LAK on r2SCAN geometries run on amorphous In-Ga oxide (In:Ga = 2:1), O atom (bonded to 3 In; 3.09 Å from the defect) at an O vacancy (charge 0; the missing O was bonded to 1 In and 2 Ga; nearest metals Ga at 2.0 Å, In at 2.1 Å, Ga at 2.3 Å, In at 2.4 Å and In at 3.2 Å) (remark: such values missed their lab check; a learned potential made the glass) finished: nuclear quadrupole coupling constant C_Q of ¹⁷O = 3.91 MHz
HSE06 on r2SCAN geometries run on amorphous In-Ga-Zn oxide (In:Ga:Zn = 5:1:3), O atom (bonded to 2 In and 2 Zn; 2.83 Å from the defect) at an O vacancy holding two H (charge +2; as one H on metal and a hydroxyl; the missing O was bonded to 3 In and 1 Zn; nearest metals In at 2.0 Å, In at 2.5 Å, In at 2.6 Å, Zn at 2.6 Å and In at 3.6 Å) (remark: such values missed their lab check; a learned potential made the glass) finished: nuclear quadrupole coupling constant C_Q of ¹⁷O = 2.72 MHz
r2SCAN run on amorphous In-Ga-Zn oxide (In:Ga:Zn = 4:2:3), O atom (bonded to 3 In; to 3 In and 1 Zn without the defect; 2.64 Å from the defect) at an O vacancy holding one H (charge +1; as H on metal; the missing O was bonded to 1 In, 1 Ga and 2 Zn; nearest metals Ga at 1.7 Å, Zn at 2.1 Å, In at 2.5 Å, Zn at 2.8 Å and Zn at 3.5 Å) (remark: such values missed their lab check; a learned potential made the glass) finished: nuclear quadrupole coupling constant C_Q of ¹⁷O = 4.70 MHz, EFG asymmetry parameter η = 0.49
LAK on r2SCAN geometries run on amorphous In-Ga-Zn oxide (In:Ga:Zn = 2:1:2), O atom (bonded to 2 In and 2 Zn; 2.75 Å from the defect) at interstitial H (charge -1; as a hydroxyl; nearest metals Zn at 2.5 Å, In at 2.6 Å, Ga at 2.6 Å, Zn at 2.6 Å and Zn at 2.7 Å) (remark: such values missed their lab check; a learned potential made the glass; it may ionize in a larger cell; metals trap two of the electrons, and in HSE06 such forms are almost never as stable as charge +1) finished: nuclear quadrupole coupling constant C_Q of ¹⁷O = 2.14 MHz
HSE06 on r2SCAN geometries run on amorphous In2O3, O atom (bonded to 3 In; 3.47 Å from the defect) at interstitial H (charge -1; as a hydroxyl; nearest metals In at 2.6 Å, In at 2.7 Å, In at 2.8 Å, In at 2.9 Å and In at 2.9 Å) (remark: such values missed their lab check; a learned potential made the glass; it may ionize in a larger cell; metals trap two of the electrons, and in HSE06 such forms are almost never as stable as charge +1; includes a lasting rearrangement of the glass) finished: nuclear quadrupole coupling constant C_Q of ¹⁷O = 4.28 MHz
HSE06 on r2SCAN geometries run on amorphous In-Zn oxide (In:Zn = 5:1), O atom (bonded to 2 In and 1 Zn; 2.75 Å from the defect) at an O vacancy holding two H (charge 0; as two H on metals; the missing O was bonded to 4 In and 1 Zn; nearest metals Zn at 1.7 Å, In at 2.4 Å, In at 2.6 Å, In at 2.7 Å and In at 2.7 Å) (remark: such values missed their lab check; a learned potential made the glass) finished: nuclear quadrupole coupling constant C_Q of ¹⁷O = 5.25 MHz
HSE06 on r2SCAN geometries run on amorphous In-Ga-Zn oxide (In:Ga:Zn = 10:1:1), O atom (bonded to 3 In and 1 Zn; 3.14 Å from the defect) at interstitial H (charge -1; as a hydroxyl; nearest metals In at 2.5 Å, In at 2.6 Å, In at 2.8 Å, In at 2.8 Å and Zn at 3.4 Å) (remark: such values missed their lab check; a learned potential made the glass; it may ionize in a larger cell; metals trap two of the electrons, and in HSE06 such forms are almost never as stable as charge +1) finished: nuclear quadrupole coupling constant C_Q of ¹⁷O = 2.34 MHz
HSE06 on r2SCAN geometries run on non-crystalline In-Zn oxide of metal composition In:Zn = 1:1, O atom (bonded to 1 In and 3 Zn; 3.34 Å from the defect) at an O vacancy (charge 0; the missing O was bonded to 1 In and 3 Zn; nearest metals Zn at 1.4 Å, Zn at 1.8 Å, Zn at 1.9 Å, In at 2.3 Å and Zn at 3.0 Å) (remark: such values missed their lab check; a learned potential made the glass) finished: nuclear quadrupole coupling constant C_Q of ¹⁷O = 2.05 MHz
HSE06 on r2SCAN geometries run on amorphous InGaZnO4 of low density (5.24 g/cm³), O atom (bonded to 1 In, 1 Ga and 1 Zn; 3.00 Å from the defect) at an O vacancy (charge +2; the missing O was bonded to 2 Ga and 2 Zn; nearest metals Zn at 1.8 Å, Zn at 2.5 Å, Ga at 2.5 Å, Ga at 2.6 Å and Zn at 3.5 Å) (remark: such values missed their lab check; a learned potential made the glass; includes a lasting rearrangement of the glass) finished: nuclear quadrupole coupling constant C_Q of ¹⁷O = 3.33 MHz
HSE06 on r2SCAN geometries run on amorphous In-Ga-Zn oxide (In:Ga:Zn = 4:1:1), O atom (bonded to 2 In, 1 Ga and 1 Zn; 3.49 Å from the defect) at an O vacancy (charge +2; the missing O was bonded to 3 In and 1 Zn; nearest metals In at 2.3 Å, In at 2.4 Å, In at 2.4 Å, Zn at 2.7 Å and Ga at 3.6 Å) (remark: such values missed their lab check; a learned potential made the glass; includes a lasting rearrangement of the glass) finished: nuclear quadrupole coupling constant C_Q of ¹⁷O = -1.43 MHz
r2SCAN run on non-crystalline In-Ga oxide of metal composition In:Ga = 3:1, O atom (neighbours In at 2.04 Å (which has 5 O), In at 2.13 Å (6 O), In at 2.14 Å (6 O), Ga at 2.34 Å (4 O); 2.54 Å from the defect) at an O vacancy holding two H (charge 0; as two H on metals; the missing O was bonded to 1 In and 2 Ga; nearest metals Ga at 1.9 Å, Ga at 2.0 Å, In at 2.3 Å, In at 3.2 Å and Ga at 3.2 Å) (remark: such values missed their lab check; a learned potential made the glass) finished: nuclear quadrupole coupling constant C_Q of ¹⁷O = 2.22 MHz, EFG asymmetry parameter η = 0.34
r2SCAN run on amorphous indium gallium zinc oxide with an atomic ratio of In:Ga:Zn = 3:1:1, O atom (bonded to 2 Ga and 1 Zn; 3.25 Å from the defect) at interstitial H (charge +1; as a hydroxyl; nearest metals In at 2.6 Å, In at 2.6 Å, In at 3.0 Å, Ga at 3.2 Å and In at 3.8 Å) (remark: such values missed their lab check; a learned potential made the glass) finished: nuclear quadrupole coupling constant C_Q of ¹⁷O = 3.41 MHz, EFG asymmetry parameter η = 0.87
HSE06 on r2SCAN geometries run on amorphous indium gallium zinc oxide with an atomic ratio of In:Ga:Zn = 1:2:1, O atom (bonded to 2 In, 1 Ga and 1 Zn; 4.00 Å from the defect) at an O vacancy holding one H (charge +1; as H on metal; the missing O was bonded to 2 In and 1 Ga; nearest metals In at 2.0 Å, In at 2.1 Å, Ga at 3.0 Å, In at 3.3 Å and Zn at 3.3 Å) (remark: such values missed their lab check; a learned potential made the glass) finished: nuclear quadrupole coupling constant C_Q of ¹⁷O = -3.42 MHz
LAK on r2SCAN geometries run on amorphous indium gallium zinc oxide with an atomic ratio of In:Ga:Zn = 1:1:2, O atom (bonded to 1 In, 1 Ga and 1 Zn; to 1 In, 1 Ga and 3 Zn without the defect; 2.89 Å from the defect) at an O vacancy (charge +2; the missing O was bonded to 2 In and 2 Zn; nearest metals Zn at 1.7 Å, In at 2.6 Å, Ga at 3.0 Å, Zn at 3.1 Å and Zn at 3.2 Å) (remark: such values missed their lab check; a learned potential made the glass; includes a lasting rearrangement of the glass) finished: nuclear quadrupole coupling constant C_Q of ¹⁷O = 3.42 MHz
HSE06 on r2SCAN geometries run on non-crystalline In-Zn oxide of metal composition In:Zn = 1:3, O atom (bonded to 3 In and 1 Zn at 2.04 to 2.14 Å), quenched sample no. 1, free of defects (remark: such values missed their lab check; a learned potential made the glass) finished: nuclear quadrupole coupling constant C_Q of ¹⁷O = -1.91 MHz
r2SCAN run on amorphous indium gallium zinc oxide with an atomic ratio of In:Ga:Zn = 5:1:6, O atom (bonded to 4 In; 2.93 Å from the defect) at an O vacancy holding two H (charge 0; as two H on metals; the missing O was bonded to 3 In; nearest metals In at 2.0 Å, In at 2.4 Å, In at 2.5 Å, In at 2.6 Å and In at 3.1 Å) (remark: such values missed their lab check; a learned potential made the glass; includes a lasting rearrangement of the glass; the sign means little, as η is near 1) finished: nuclear quadrupole coupling constant C_Q of ¹⁷O = 1.77 MHz, EFG asymmetry parameter η = 0.93